compound	space group	case	theory	result
orthorhombic Bi5ZnK6	No. 59	-	r2SCAN+rVV10	K_0 16 GPa
orthorhombic In4SbP3	No. 38	-	r2SCAN+rVV10	E_f -0.27 eV atom⁻¹
Mo3Al2Si4	C2	-	r²SCAN	net magnetic moment μ 0.00 μ_B/atom
orthorhombic MoWZr (011) surface	No. 74	-	r²SCAN	work function Φ 3.06 eV
monoclinic NaGeSbO5	No. 15	temperature: 300, mass of: Na, mass: 4.0	Boltzmann equation in r2SCAN+rVV10, with Na's mass set to 4	r2SCAN Boltzmann-transport lattice thermal conductivity κ_lat at 300 K, averaged over x, y and z, with the mass of one element artificially changed 5.74 W/mK; largest principal value of the r2SCAN BTE lattice thermal conductivity tensor at 300 K with the mass of one element artificially altered 7.94 W/mK; κ_lat along the lowest-conductivity axis (T = 300 K, BTE, r²SCAN, mass of one atomic species changed) 4.23 W/mK; ratio of maximum to minimum directional lattice thermal conductivity at 300 K from the Boltzmann transport equation with r2SCAN and an altered atomic mass for one element 1.88; isotopically pure average lattice thermal conductivity at 300 K (r2SCAN, BTE, one element's mass changed) 5.76 W/mK; mean fractional linewidth ⟨Γ/ω⟩ at T = 300 K from the phonon BTE (r2SCAN, one element assigned a different mass) 2.92 %
hexagonal Zr2Se	No. 194	-	isotropic Eliashberg theory in r2SCAN	T_c (iso. Eliashberg, r2SCAN, incl. any SOC correction) 0.0 K
cubic Al2Co (110) surface	No. 227	NM calculation	r²SCAN	surface energy per unit area 1.99 J/m^2
CdGaSbTe	R3m	gap: HSE06, wavelength: 589, thickness: 500	an independent-particle absorption spectrum (r2SCAN, shifted to HSE06's gap)	calculated absorption onset relative to the band gap 0.07 eV; index of refraction at 589 nm 3.82; birefringence at a wavelength of 589 nm 0.221